Computed values

HfF4 surface with (100) orientation, reaction Hf* + 4 F* + 4 Al(CH3)3(g) → Hf vacancy + Hf(CH3)4(g) + 4 AlF(CH3)2(g) at a top Hf atom (originally bonded to 6 F), 1.52 nm² supercell by RPBE//r2SCAN+rVV10 (remark: r2SCAN+rVV10 missed its lab check on which materials etch) -> energy of the overall reaction per atom removed 2.12 eV
porous organosilicate glass (SiCOH) with two methyl groups to three Si (modelled as Si27C18O45H54), one Ar atom, at one cell's lowest site, centred 2.95 Å from the nearest atom of the undisturbed glass, closest contact Ar to H 2.99 Å by PBE0-D3(BJ) on r2SCAN+rVV10 geometries (remark: not checked against measurements; the glass is a bond-switching model) -> energy of solution from the gas phase (negative if energetically favourable) -0.17 eV
gas-phase abstraction Pt(MeCp)(CH3)3 + NH2 → Pt(cyclo[C(CH2)CHCHCHCH])(CH3)3 + NH3 by ωB97M-V//ωB97X-D3(BJ) (remark: this method missed its lab check on transition metals' reaction enthalpies) -> enthalpy change from reactants to products at 298 K -60.1 kJ/mol, reaction Gibbs free energy (T = 100 °C, p = 1 bar) -58.2 kJ/mol, reaction Gibbs free energy (T = 200 °C, p = 1 bar) -58.3 kJ/mol, reaction Gibbs free energy (T = 300 °C, p = 1 bar) -58.5 kJ/mol, reaction Gibbs free energy (T = 400 °C, p = 1 bar) -58.9 kJ/mol
cleavage of the Si–O bond by HCl in water for the SiF3-OSiH3 cluster model of SiO2, with 3 extra water molecules treated explicitly, 1 mol L⁻¹ preassembled etchant, via an associative pathway by LC-ωPBE-D3(BJ)/SMD//B3LYP-D4 (remark: this method missed its lab check) -> relative Gibbs energy of the pre-reactive complex (25 °C, separated reactants as zero) 23.5 kJ/mol, Gibbs free energy change at 25 °C from the separated reactants to transition state 1 (Si-O bond-forming step) 42.5 kJ/mol, ΔG of the first intermediate (adduct) vs. separated reactants at 25 °C 32.2 kJ/mol, Gibbs energy ΔG of transition state 2 (transfer of hydrogen) relative to the infinitely separated reactants at 25 °C 60.2 kJ/mol, G_rel of intermediate 2 (adduct, 25 °C, reference: reactants at infinite separation) 37.4 kJ/mol, ΔG of TS3 vs. separated reactants (Si-Cl bond forming, 2 H transfers, 25 °C) 66.9 kJ/mol
iPr-amd* + NH3* → HiPr-amd* + NH2* on the Co(0001) surface, HiPr-amd: N,N'-diisopropylacetamidine, iPr-amd: N,N'-diisopropylacetamidinate by RPBE//rev-vdW-DF2 -> energy barrier measured from the isolated adsorbed reactants 1.38 eV
polar orthorhombic (Pca21) ZrO2 with Y on 6.25% of the cation sites, compensating vacancies on 1.56% of the O sites and uncompensated vacancies on 1.56% of the O sites, stress-free, one quasi-random Zr30Y2O62 cell by r2SCAN+rVV10 -> density 5.933 g/cc, effective polar phonon wavenumber 296 1/cm
W solute at the (10-12)[1-210] STGB in hcp Ru, substituted for Ru, areal solute concentration 1.46 atoms/nm² by r2SCAN + Landauer transport (remark: this method missed its lab check on pure metals' clean boundaries; may not be converged) -> ΔRA relative to the clean boundary 0.003 fΩ m², ASR (area-specific resistance) 0.547 fΩ m², mean electron reflection probability 48.8 %, ballistic Landauer conductance per unit area 0.8924 ×10¹⁵ S/m²
reaction tmeda* → CH3N(CH3)CH2CHN(CH3)CH3* + H* on Si-terminated CoSi2(111), tmeda: tetramethylethylenediamine by r2SCAN+rVV10//rev-vdW-DF2 (remark: the same calculation in rev-vdW-DF2 missed its lab check) -> activation energy (Ea) relative to the adsorbed reactant state 1.06 eV, TS energy vs. gas-phase reactant -0.82 eV
a single Cl adatom on bare tetragonal W2N(001), of the β-Mo2N type by RPBE (remark: not checked against measurements; the surface is metastable, as it has a lower form) -> adatom binding energy relative to the free atom (negative = bound) -3.800 eV
isolated In atom on defective free-standing ML 1T-TiS2 (one V_S, upper S sublayer) by r2SCAN+rVV10 (remark: not checked against measurements; a trap on the path costs more to leave) -> activation energy for passing through the sheet from above, starting from the landing site 2.58 eV, through-layer migration barrier for an atom landing on the lower face, relative to its landing site 2.86 eV
aqueous GeH(OH)2-SiH3 + F⁻ reaction (Ge–Si cleavage, SiGe cluster model), 3 added explicit waters, c(etchant) = 1 mol/L, direct no-adduct path instead of the lowest path located by ωB97M-V/C-PCM//B3LYP-D4 (remark: this method missed its lab check; ωB97M-V's barriers for Ge and SiGe are far above those from measured etch rates) -> activation free energy at 25 °C (largest rise from the reactants or any earlier minimum) 121.0 kJ/mol
O-covered Pt(111) at a coverage of 3.7 O atoms/nm², starting from the clean surface, reaction 1/2 O2(g) → O(surface), 0.80 nm² supercell by RPBE//r2SCAN+rVV10 (remark: r2SCAN+rVV10 missed its lab check; r2SCAN+rVV10's magnetism here may be an artefact) -> integral reaction energy at this coverage, averaged from zero coverage -0.80 eV, mean reaction energy between 1.2 nm⁻² and this coverage -0.80 eV
wurtzite GaN with Ca on 8.33% of the cation sites and Hf on 8.33% of the cation sites, (0001) film at 0% biaxial strain, one quasi-random Ga40Ca4Hf4N48 cell by r2SCAN+rVV10 -> average Born effective charge of N perpendicular to the c axis -2.70 e, mean BEC of N along c -2.87 e
amorphous HfO2 with 6.7 OH per nm², tetrakis(ethylmethylamido)hafnium adsorbed on a full inhibitor layer of (dimethylamino)trimethylsilane (bound by SiMe3(NMe2) + H* → SiC3H9* + C2H7N; 2.5 per nm²), 1.19 nm² cell by optB88-vdW//r2SCAN+rVV10 (remark: not checked against measurements; one patch of a glass that a learned potential made) -> non-dissociative adsorption energy (negative if bound) -1.31 eV
SiH3N(CH3)2(ads) → N(CH3)2(ads) + SiH3(ads) on C54-phase TiSi2(111) with Si termination by harmonic transition-state theory on optB88-vdW//rev-vdW-DF2 (remark: the same calculation in rev-vdW-DF2 missed its lab check on barriers; only an estimate, as no saddle converged) -> log10 kf(200 °C) in s⁻¹ 9.1, log10 kf(300 °C) in s⁻¹ 9.7, log10 kf(400 °C) in s⁻¹ 10.1, log10 of the reverse rate constant in s⁻¹ at 300 °C, per site at unit coverages 9.2, log10 of the probability of reaction per surface impingement from the gas at 300 °C -0.5
gaseous Fe(OH)2⁻, quartet, anion of: dihydroxoiron by ωB97X-D3(BJ) -> Hirshfeld charge of the iron atom -0.17 e, partial charge per OH ligand by Hirshfeld partitioning -0.42 e, net Hirshfeld spin population at the Fe site 2.90, Hirshfeld spin population ρs of each hydroxo group 0.05